Calculated properties

At the transition-state theory with Eckart tunneling on ωB97M-V//ωB97X-D3(BJ) level, the gas-phase abstraction pathway from CuI + CH3 to Cu + CH3I (remark: not checked against measurements) shows a log10 of the ratio of reaction rate to collision rate at 100 °C in the high-pressure limit of -8.7, a log10 of the ratio of reaction rate to collision rate at 200 °C in the high-pressure limit of -7.6, a log10 of the ratio of reaction rate to collision rate at 300 °C in the high-pressure limit of -7.0 and a log10 of the ratio of reaction rate to collision rate at 400 °C in the high-pressure limit of -6.5.